First-principles data

Q: What does ωB97M-V//ωB97X-D3(BJ) give for gaseous RuCpEt (name: (cyclopentadienyl)(ethyl)ruthenium)?
A: The ground-state 2S + 1 value is 1.

Q: What does ωB97M-V//ωB97X-D3(BJ) give for gaseous TiBr2⁺ (cation of: titanium dibromide)?
A: The ground-state 2S + 1 value is 2.

Task: estimate the ωB97M-V//PBE0-D3(BJ) result for gaseous Ga(OAc).
Answer: spin multiplicity of the lowest-energy spin state 1

Task: estimate the ωB97M-V//ωB97X-D3(BJ) result for gaseous Hf(OMe)2 (name: dimethoxohafnium).
Answer: ground-state 2S + 1 value 1